Simulation summary

1. AgPb2Cu2V3O12 in I4_1/acd, no. 142, temperature: 300: Boltzmann equation in PET-OMat, on a structure that the potential relaxed and DFT didn't proportion of lattice thermal conductivity due to interband phonon tunnelling at 300 K (Boltzmann transport, machine-learned interatomic potential) 68.92 %, 4ph share of the total scattering rate of heat-carrying phonons at 300 K (phonon BTE with an ML potential) 9.3 %, Λ50 at 300 K (phonon BTE, MLIP) 4.2 nm, 300 K lattice thermal conductivity (LTC) along a from the Peierls–Boltzmann equation using a machine-learned potential 0.90 W m-1 K-1, lattice thermal conductivity along the b axis at 300 K from the Boltzmann transport equation with a machine-learning potential 0.90 W m-1 K-1, c-axis phonon thermal conductivity κph at T = 300 K (Boltzmann transport equation, MLFF) 0.62 W m-1 K-1
2. Fe2AlSb3O12 in Cmmm, no. 65: r2SCAN+U atomic volume 10.8 Å^3/atom
3. Al2CTe in I-42d, no. 122: HSE06 theoretical band gap Eg 1.37 eV
4. La2SiO in P4/nmm, no. 129: r2SCAN atomic volume 24.5 Å^3/atom
5. NdHf3S6 in I4_1/amd, no. 141: r2SCAN+rVV10 crystallographic density Dx 6.56 g cm⁻³, electronic density of states at the Fermi level N(EF) 0.308 per eV per atom
6. ZnMo3Te2Se2 in P1, no. 1: r2SCANh E_form -0.47 eV atom⁻¹
7. Fe4RuSi5 in P4/mmm, (105) surface, no spin: r2SCAN vacuum work function 4.95 eV
8. Tl2Ta3O6(TeO3)F3 in P2_13, no. 198: r2SCAN crystallographic density Dx 7.47 g cm⁻³, energy above the lowest-energy combination of other phases -3 meV atom⁻¹, atomization energy per atom 5.80 eV atom⁻¹
9. SiO2 (11-2) in C2, no. 5: r2SCAN (remark: may be polar) surface energy 1.42 J m⁻²; vs measured: SiO2 (amorphous): mean surface energy = 0.259 J/m² (296 K, surface enthalpy, dried precipitated silica gel, heat of solution calorimetry)
10. BiAsTeSeS in R3m: rev-vdW-DF2 atomic volume 26.6 Å^3/atom
11. LaIr2BeSi in I4mm, no. 107: r2SCAN crystallographic density Dx 10.85 g cm⁻³, energy above the lowest-energy combination of other phases 14 meV atom⁻¹, atomization energy per atom 6.26 eV atom⁻¹, electronic density of states at the Fermi level N(EF) 0.33 per eV per atom
12. HfTiSnO6 in P42nm: r2SCAN E_form -2.96 eV atom⁻¹
13. calcite-type AlBO3 in R-3c: PBE0 theoretical band gap Eg 8.75 eV
14. Ag2HgSnSe4 in I-42m, no. 121: r2SCAN+rVV10 E_form -0.26 eV atom⁻¹
15. AgAs2 in P2_1/c, no. 14, temperature: 300: r2SCAN highest principal lattice thermal conductivity (LTC) at 300 K from an r2SCAN phonon BTE calculation 1.21 W m-1 K-1, κL (avg., isotopically pure, 300 K, r2SCAN-BTE) 0.93 W m-1 K-1, r2SCAN BTE 4ph share of heat-carrying phonon scattering at T = 300 K 15.3 %, κ-weighted median phonon MFP (r2SCAN, BTE, 300 K) 28.3 nm, lattice thermal conductivity κa at 300 K from r2SCAN BTE calculations 0.95 W m-1 K-1, b-axis lattice thermal conductivity at 300 K from the Boltzmann transport equation with r2SCAN 0.85 W m-1 K-1
16. YBiZrO5 (10-17) in R3m, no. 160: r2SCAN+rVV10 surface energy 0.82 J m⁻²